Calculated properties

Cs3KCl4 (#221) was studied in DFT (PBE) (remark: doubtful), where its harmonic mean of the directional hole effective masses equals 1.661 mₑ.